* InAlSe2 (C2/c, #15): GGA-PBEsol Hill shear modulus 13.36 GPa, E_Hill 33.08 GPa, ν (Hill average) 0.238, polycrystalline longitudinal elastic wave velocity vl 2.802 km s⁻¹, transverse sound velocity vt of the polycrystalline aggregate 1.642 km s⁻¹, Debye temperature derived from elastic moduli 185.1 K
* TlLiCu2Br4 (I222, #23): PET-OMAD-S (machine-learned potential) Hill shear modulus 3.88 GPa, E_Hill 10.73 GPa, ν (Hill average) 0.383, polycrystalline longitudinal elastic wave velocity vl 1.996 km s⁻¹, transverse sound velocity vt of the polycrystalline aggregate 0.868 km s⁻¹, Debye temperature derived from elastic moduli 97.87 K
* CaSnTe2 (P4/mmm, #123): LDA Hill shear modulus 26.51 GPa, E_Hill 67.49 GPa, elastic tensor component C11 86.36 GPa, elastic tensor component C12 50.99 GPa, elastic tensor component C13 9.75 GPa
* MgPb3Sn2Te6 (P3m1, #156): PET-OMAD-S (machine-learned potential) Hill shear modulus 20.76 GPa, E_Hill 53.50 GPa, elastic tensor component C11 67.13 GPa, elastic tensor component C12 23.18 GPa, elastic tensor component C13 35.08 GPa, elastic tensor component C33 58.35 GPa
* Mg2NbPd2Au (I4/mmm): PET-OMat-S (machine-learned potential) Hill shear modulus 49.58 GPa, E_Hill 129.6 GPa, highest zone-center phonon frequency of the computed cell 320.5 cm⁻¹, ΔH_mix relative to Mg2NbPd3 (P4/mmm) and Mg2NbAu3 (P4/mmm) -4.952 meV/atom, ν (Hill average) 0.307, polycrystalline longitudinal elastic wave velocity vl 4.406 km s⁻¹
* IrAu3 (Pm-3m, #221): SevenNet-0 (machine-learned potential) Hill shear modulus 24.14 GPa, E_Hill 69.02 GPa, elastic tensor component C11 178.4 GPa, elastic tensor component C12 156.5 GPa, elastic tensor component C44 40.68 GPa, ν (Hill average) 0.430
* In4Al2As3Bi3 (P3m1): PET-OMat-S (machine-learned potential) Hill shear modulus 14.32 GPa, E_Hill 38.21 GPa, elastic tensor component C11 55.03 GPa, elastic tensor component C12 28.05 GPa, elastic tensor component C13 26.90 GPa, elastic tensor component C33 74.56 GPa
* NaGaSnO4 (I-4, #82): PET-OMAD-S (machine-learned potential) Hill shear modulus 15.99 GPa, E_Hill 42.18 GPa, elastic tensor component C11 80.37 GPa, elastic tensor component C12 31.05 GPa, elastic tensor component C13 31.98 GPa, elastic tensor component C33 35.06 GPa
* Hf4Ta2Nb2Si3Ge (C2): PET-OMat-S (machine-learned potential) Hill shear modulus 72.27 GPa, E_Hill 188.0 GPa, highest zone-center phonon frequency of the computed cell 353.1 cm⁻¹, ΔH_mix relative to Hf2TaNbGe2 (Immm) and Hf2TaNbSi2 (Immm) 1.195 meV/atom, ν (Hill average) 0.301, polycrystalline longitudinal elastic wave velocity vl 4.835 km s⁻¹
* Al3BAs3Sb (P3m1): GGA-PBEsol Hill shear modulus 32.97 GPa, E_Hill 85.52 GPa, elastic tensor component C11 104.2 GPa, elastic tensor component C12 50.02 GPa, elastic tensor component C13 40.42 GPa, elastic tensor component C33 171.3 GPa
* ZnTa2O6 (C2, #5): MACE-MPA-0 (machine-learned potential) Hill shear modulus 50.42 GPa, E_Hill 128.1 GPa, highest zone-center phonon frequency of the computed cell 858.0 cm⁻¹, ν (Hill average) 0.270, polycrystalline longitudinal elastic wave velocity vl 4.622 km s⁻¹, transverse sound velocity vt of the polycrystalline aggregate 2.595 km s⁻¹
* Sn2GeSi (I212121, #24): PET-OMAD-S (machine-learned potential) Hill shear modulus 25.34 GPa, E_Hill 65.71 GPa, ν (Hill average) 0.297, theoretical Vickers hardness (Hv, empirical model) 3.826 GPa, polycrystalline longitudinal elastic wave velocity vl 4.141 km s⁻¹, transverse sound velocity vt of the polycrystalline aggregate 2.226 km s⁻¹
* MnPt5Fe2 (I4/mmm, #139): PET-OMat-S (machine-learned potential) (remark: not the ground state) Hill shear modulus 79.61 GPa, E_Hill 211.4 GPa, elastic tensor component C11 316.1 GPa, elastic tensor component C12 106.0 GPa, elastic tensor component C13 177.0 GPa, elastic tensor component C33 299.3 GPa
* V2IrC (R3m, #160): PET-OMat-S (machine-learned potential) Hill shear modulus 136.0 GPa, E_Hill 347.5 GPa, elastic tensor component C11 453.6 GPa, elastic tensor component C12 136.3 GPa, elastic tensor component C13 168.7 GPa, elastic tensor component C33 495.6 GPa
* Ti2SnO6 (P-31m): SevenNet-l3i5 (machine-learned potential) Hill shear modulus 92.52 GPa, E_Hill 238.9 GPa, elastic tensor component C11 332.1 GPa, elastic tensor component C12 145.9 GPa, elastic tensor component C13 134.3 GPa, elastic tensor component C33 245.7 GPa
* FeCo4 (R-3m, #166): PET-OMat-S (machine-learned potential) Hill shear modulus 62.50 GPa, E_Hill 166.8 GPa, elastic tensor component C11 297.6 GPa, elastic tensor component C12 123.4 GPa, elastic tensor component C13 86.32 GPa, elastic tensor component C33 324.9 GPa
* MgScTiCSn (Pmmm, #47): MACE-MPA-0 (machine-learned potential) Hill shear modulus 66.54 GPa, E_Hill 164.1 GPa, ν (Hill average) 0.233, polycrystalline longitudinal elastic wave velocity vl 6.271 km s⁻¹, transverse sound velocity vt of the polycrystalline aggregate 3.698 km s⁻¹, Debye temperature derived from elastic moduli 475.2 K
* IrRh3P4S4 (R3, #146): MACE-MPA-0 (machine-learned potential) Hill shear modulus 94.95 GPa, E_Hill 237.9 GPa, highest zone-center phonon frequency of the computed cell 401.3 cm⁻¹, ΔH_mix relative to IrPS (P213) and RhPS (P213) 1.308 meV/atom, ν (Hill average) 0.253, polycrystalline longitudinal elastic wave velocity vl 6.585 km s⁻¹
* GaVO4 (I-4): PET-OMat-S (machine-learned potential) Hill shear modulus 15.54 GPa, E_Hill 33.59 GPa, elastic tensor component C11 37.05 GPa, elastic tensor component C12 -10.81 GPa, elastic tensor component C13 9.24 GPa, elastic tensor component C33 37.26 GPa
* Ir3Mg (Cmmm): PET-MAD-S 1.6 (machine-learned potential) Hill shear modulus 127.9 GPa, E_Hill 325.4 GPa, ν (Hill average) 0.272, polycrystalline longitudinal elastic wave velocity vl 4.857 km s⁻¹, transverse sound velocity vt of the polycrystalline aggregate 2.718 km s⁻¹, Debye temperature derived from elastic moduli 370.2 K
* Ba2CdSbO6 (Fm-3m, #225): SevenNet-0 (machine-learned potential) Hill shear modulus 46.89 GPa, E_Hill 122.0 GPa, elastic tensor component C11 165.0 GPa, elastic tensor component C12 71.09 GPa, elastic tensor component C44 46.84 GPa, ν (Hill average) 0.301
* PNO2F6 (Cmmm): rVV10 Hill shear modulus 9.33 GPa, E_Hill 24.64 GPa, ν (Hill average) 0.320
* Rb4HI2Cl (Cmmm): MACE-MPA-0 (machine-learned potential) Hill shear modulus 5.44 GPa, E_Hill 14.04 GPa, highest zone-center phonon frequency of the computed cell 696.0 cm⁻¹, ν (Hill average) 0.291, polycrystalline longitudinal elastic wave velocity vl 2.454 km s⁻¹, transverse sound velocity vt of the polycrystalline aggregate 1.333 km s⁻¹
* VAu (P2/m): GGA-PBEsol Hill shear modulus 73.75 GPa, E_Hill 197.3 GPa, ν (Hill average) 0.338, polycrystalline longitudinal elastic wave velocity vl 4.656 km s⁻¹, transverse sound velocity vt of the polycrystalline aggregate 2.304 km s⁻¹, Debye temperature derived from elastic moduli 313.5 K
* La2RhC (Immm, #71): MACE-MPA-0 (machine-learned potential) Hill shear modulus 19.90 GPa, E_Hill 53.62 GPa, ν (Hill average) 0.347, polycrystalline longitudinal elastic wave velocity vl 3.710 km s⁻¹, transverse sound velocity vt of the polycrystalline aggregate 1.795 km s⁻¹, Debye temperature derived from elastic moduli 201.7 K
* VReS3Se (P3m1, #156): HSE06+D3(BJ) Hill shear modulus 58.72 GPa, E_Hill 138.7 GPa, elastic tensor component C11 198.0 GPa, elastic tensor component C12 24.01 GPa, elastic tensor component C13 26.06 GPa, elastic tensor component C33 120.4 GPa
* RbGaO2 (I-42d, #122): MACE-MPA-0 (machine-learned potential) Hill shear modulus 26.72 GPa, E_Hill 69.94 GPa, elastic tensor component C11 120.3 GPa, elastic tensor component C12 34.69 GPa, elastic tensor component C13 49.45 GPa, elastic tensor component C33 62.80 GPa
* HfRu2In (Fm-3m, #225): PET-OMat-S (machine-learned potential) Hill shear modulus 77.56 GPa, E_Hill 203.2 GPa, elastic tensor component C11 270.3 GPa, elastic tensor component C12 132.3 GPa, elastic tensor component C44 83.82 GPa, ν (Hill average) 0.310
* Mo4SnGeC2 (P-6m2, #187): PET-MAD-S 1.6 (machine-learned potential) Hill shear modulus 85.36 GPa, E_Hill 222.2 GPa, elastic tensor component C11 313.8 GPa, elastic tensor component C12 150.7 GPa, elastic tensor component C13 130.1 GPa, elastic tensor component C33 246.0 GPa
* Ni4NbV3 (I4/mmm): SevenNet-0 (machine-learned potential) Hill shear modulus 43.19 GPa, E_Hill 120.6 GPa, elastic tensor component C11 239.8 GPa, elastic tensor component C12 160.9 GPa, elastic tensor component C13 163.6 GPa, elastic tensor component C33 303.9 GPa
* CuGaSTe (I212121, #24): r²SCAN Hill shear modulus 31.43 GPa, E_Hill 81.54 GPa, ν (Hill average) 0.297, polycrystalline longitudinal elastic wave velocity vl 4.513 km s⁻¹, transverse sound velocity vt of the polycrystalline aggregate 2.425 km s⁻¹
* Y4LaAl5 (P4/mmm, #123): PET-OMat-S (machine-learned potential) Hill shear modulus 31.93 GPa, E_Hill 81.55 GPa, elastic tensor component C11 74.21 GPa, elastic tensor component C12 53.73 GPa, elastic tensor component C13 53.56 GPa, elastic tensor component C33 79.04 GPa